According to r2SCAN meta-GGA, As substituting for Te (next to 3 Cu and 1 Ga) in CuGaTe2 (P3m1) (1 in 18) has a substitution energy of 0.40 eV.
According to vdW-DF-cx, the Ru-Ir compound Ru3Ir (P-6m2) has a density of states within about 0.2 eV of the Fermi level of 0.768 states/eV per atom and a mean Fermi velocity of 6.071 10⁵ m/s.
According to PET-OMat-S (machine-learned potential), niobium vanadium germanide (Nb2VGe6) (C222) has a volume of 16.0 Å³ per atom.
According to HISS, the Bi3AsS3(010) surface (P21/m) (film thickness 4.1 Å) (remark: doubtful: it includes the strain energy of another functional's geometry) has a surface energy of 0.20 J/m².
At the r2SCAN+rVV10 level, the Ta-Sn compound TaSn2 (I4/mcm) shows a density of states within about 0.4 eV of the Fermi level of 0.507 states/eV per atom.
At the EAM (force field) level, the Ta-Pd-Al compound Ta2PdAl3 (P63/mmc) (remark: doubtful: it relaxed to a cell whose proportions differ from the given one's by over 8%; without LO-TO splitting) shows a top optical phonon of 425 cm⁻¹.
According to HSE06 hybrid DFT, a rhenium substitutional on manganese in sodium manganese oxide (NaMnO4) (P21/c) (sublattice concentration 1/4) has a theoretical widest gap near the Fermi level of 3.527 eV and a theoretical gap between filled and empty levels of 3.527 eV.
At the PBEsol+U level, a (110) slab of potassium sodium zinc oxide (KNaZnO2) (C2/c) (film thickness 9.7 Å) (remark: doubtful: it includes the strain energy of another functional's geometry) shows a surface energy of 0.59 J/m².
According to HSE06 hybrid DFT, a (100) slab of Hf-Rh-Ni-Zn compound HfRhNiZn (I-4m2) (film thickness 4.0 Å) (remark: doubtful: it includes the strain energy of another functional's geometry) has a surface energy of 1.93 J/m².
At the DFT-LDA level, a neutral zinc-on-cadmium antisite in ordered Cd0.4Zn0.6S0.2Se0.8 (C2) (pure-element reservoirs, 40-atom supercell) (remark: doubtful: it includes the strain energy of another functional's geometry) shows a defect formation energy of 0.10 eV.
According to HISS+SOC, a (001) slab of lanthanum arsenide (LaAs2) (P21/c) (film thickness 20.3 Å) has a theoretical smallest direct gap of 1.058 eV.
According to DFT (PBEsol), neutral interstitial gallium in Ba-Ca-Ga compound Ba3CaGa3 (P63/mmc) (42 atoms per supercell) has a density of states within about 0.4 eV of the Fermi level of 0.595 states/eV per atom.
According to PET-OMAD-S (machine-learned potential), the (110) surface of ZrNbRu2 (Fm-3m) (6.7 Å film) has a surface energy of 2.05 J/m².
According to HSE06 hybrid DFT, the ordered CdS0.2Se0.4Te0.4(010) surface (Cm) (film thickness 6.6 Å) has a surface energy of 0.30 J/m².
According to r2SCAN meta-GGA, a selenium substitutional on bromine in cesium scandium cadmium bromide (CsScCdBr6) (P312) (sublattice concentration 1/18) has a net spin moment of the cell of 1 μB and a largest spin moment on one atom of 0.647 μB.
According to r2SCAN meta-GGA, neutral interstitial zinc in Sc-Au-Zn compound Sc2Au2Zn3 (C2/m) (28 atoms per supercell) has a largest shift of a host atom of 1.165 Å.
At the MS1 level, In3AlN3As (P3m1) shows a density of states within about 0.4 eV of the Fermi level of 0.065 states/eV per atom.
At the r2SCAN+rVV10 level, a zinc substitutional on gallium in Fe-Co-Ga compound Fe4CoGa (P4/mmm) (sublattice concentration 1/4) shows a density of states within about 0.4 eV of the Fermi level of 0.598 states/eV per atom, a spin polarisation near the Fermi level of -50.34 % and a largest spin moment on one atom of 2.900 μB.
According to r2SCAN meta-GGA, a (101)-oriented film of Ta-Au compound TaAu (~8 Å slab cut parallel to {221} of the cubic parent structure, with Cu occupying the outermost Au sites) has a theoretical band gap of 0.00 eV.
According to HSE06 hybrid DFT, a silicon substitutional on indium in ordered In0.5Al1.5NP (Pm) (sublattice concentration 1/4) (remark: doubtful: it includes the strain energy of another functional's geometry) has a substitution energy of -0.35 eV.
At the DFT (PBEsol) level, the ordered Ge0.75Si0.25(010) surface (Pmc21) (d_slab = 20.6 Å, hydrogen termination) shows an ionization potential of 4.17 eV.
According to DFT (PBEsol), a neutral hydrogen-site vacancy (site 1 of 2) in BaH4O2Br2 (C2/c) (pure-element reservoirs, 36-atom supercell) has a defect formation energy of 2.76 eV.
At the PET-OMAD-S (machine-learned potential) level, the Hf-Ta-Nb compound HfTaNb (P3m1) shows a bulk modulus of 133 GPa.
According to SevenNet-l3i5+D3(BJ) (machine-learned potential), a neutral fluorine interstitial in potassium sodium phosphide (KNa2P) (Pmmn) (pure-element reservoirs, 32-atom supercell) has a defect formation energy of -4.54 eV.
According to HSE06 hybrid DFT, a neutral phosphorus-on-gallium antisite (next to 3 As and 1 P) in Ga2Al5PAs6 (Cm) (28 atoms per supercell) has a theoretical widest gap near the Fermi level of 0.567 eV and a theoretical gap between filled and empty levels of 0.400 eV.
According to BLYP, ZrCrAlC (P-6m2) has a density of states within about 0.2 eV of the Fermi level of 0.672 states/eV per atom, a spin polarisation near the Fermi level of 35.67 % and a largest spin moment on one atom of 1.478 μB.
According to HISS, a (010) slab of scandium indium nitride (Sc2InN3) (C2/c) (film thickness 9.6 Å) has an ionization potential of 5.06 eV.
According to r2SCAN meta-GGA, ordered Sn0.25Ge0.75 (C2/m) has a theoretical gap between filled and empty levels of 0.000 eV.
At the MACE-MPA-0 (machine-learned potential) level, a zinc substitutional on gallium (site 3 of 3) in indium gallium arsenide (InGa5As6) (P-4m2) (sublattice concentration 1/20) shows a substitution energy of 0.17 eV.
At the r2SCAN meta-GGA level, the (101) surface of ScZr4Co5 (P4/mmm) (9.2 Å film) shows a surface energy of 2.32 J/m².
At the r2SCAN+rVV10 level, a (100) slab of calcium nitride (Ca3N2) (C2/m) (film thickness 4.9 Å) shows an electron affinity of 2.37 eV.
At the DFT (PBEsol) level, ordered Cd0.8Hg0.2Se0.2Te0.8 (I-4) shows an energy of formation of -0.36 eV per atom.